Simulation summary

compound  space group  system  functional  result
B4N2AsP  #160  (1,1) superlattice  PET-OMat-S (machine-learned potential)  elastic stiffness coefficient c44 150.8 GPa
ZrSnSe2S2  #156  (2,2) superlattice  PBE+D3(BJ)  directionally averaged hole effective mass (harmonic mean) 0.340 m_e